Simulation summary

Crystal  System  Functional  Remark  net Mo GPC at 300 °C [atoms/nm²]  net Mo GPC at 400 °C [atoms/nm²]
thermal ALD of molybdenum films on Mo(321) from MoO2Cl2, with B2H6 as the second reactant  doses: 10 Pa for 2 s then 100 Pa for 10 s, with 5 s purges  a mean-field microkinetic model on rev-vdW-DF2 (worse than guessing on published processes)  this model missed its lab check; every site acts as a step edge in the model; saturation is unsure, as dense layers rebuild the surface; no growth of Mo, with solid B favoured; that may be false, as this functional puts deposition too far uphill  0.00  0.00